{"compound": "FePt2In", "space_group": "P4/mmm, no. 123", "method": "DFT-PBEsol", "remark": "not the ground state", "stiffness matrix element C12 [GPa]": 139.0, "stiffness matrix element C13 [GPa]": 168.0, "stiffness matrix element C33 [GPa]": 246.8, "stiffness matrix element C44 [GPa]": 61.70, "max. atomic spin moment ms [μ_B]": 2.981, "ν (Hill average)": 0.368}
{"compound": "Li2SrI4", "space_group": "C2/m, no. 12", "method": "DFT-PBEsol", "volume [Å³ per atom]": 37.6}
{"compound": "GdCuOSe", "space_group": "P4/nmm", "method": "HSEsol", "calculated bandgap energy [eV]": 2.39}
{"compound": "MgHg2Zn2Te5", "space_group": "I-4m2, no. 119", "method": "DFT-PBEsol", "ΔHf [eV per atom]": -0.37}
{"compound": "In2Ga3As2Sb3", "space_group": "Imm2, no. 44", "method": "DFT (LDA)", "calculated bandgap energy [eV]": 0.00}
{"compound": "Au4SnSiBi4", "space_group": "Pm", "method": "PET-OMAD-S (machine-learned potential)", "K0 [GPa]": 60}
{"compound": "Ag2Au", "space_group": "Immm, no. 71", "method": "DFT-PBEsol", "ΔHf [eV per atom]": -0.05}
{"compound": "LaAg2Al3", "space_group": "P6/mmm, no. 191", "method": "HSEsol", "electronic DOS in a window of about ±0.2 eV centered on the Fermi energy [states/eV per atom]": 0.203}